Calculated properties

formula & space group & system & method & remark & result \\
\hline
the W vacancy on Si/W-terminated C11b WSi2(103) & - & ideal cut & DFT-PBEsol & the same calculation in r2SCAN missed its lab check on pure metals' adatoms; a lower path may exist; may not be converged with the cell's size; uses lower magnetic states in which it wasn't relaxed; this ideal face wouldn't be stable in equilibrium & Em (∥ [010]) 2.95 eV \\
NiSi2 & Fm-3m & Si migration by the vacancy mechanism, self-diffusion & RPBE on r²SCAN geometries & not checked against measurements; an upper bound; activation energies built on it missed their lab check & migration barrier in all three dimensions 1.20 eV \\
diffusion of the pair of substitutional Mo and a vacancy on Al sites in bulk Al3Sc & - & - & RPBE & the same calculation in r2SCAN missed its lab check & migration energy (Em) 1.91 eV \\
OsAl & Pm-3m & Zr migration by the vacancy mechanism, starting from Zr on Os's site and a vacancy of Os, whose lowest pair has Zr moved to Al's site & RPBE on r²SCAN geometries & not checked against measurements; an upper bound; activation energies built on it missed their lab check & migration barrier in all three dimensions 3.13 eV; E_saddle,max (solute hops) − E_min (solute–vacancy pair) 1.59 eV \\
ruthenium monosilicide (RuSi) & Pm3̄m & vacancy-mediated sodium diffusion, on the Si sublattice, in a pair with one Si vacancy & optB86b-vdW on r²SCAN geometries & not checked against measurements; activation energies built on it missed their lab check & migration barrier in all three dimensions 2.20 eV; E_saddle,max (solute hops) − E_min (solute–vacancy pair) 2.20 eV \\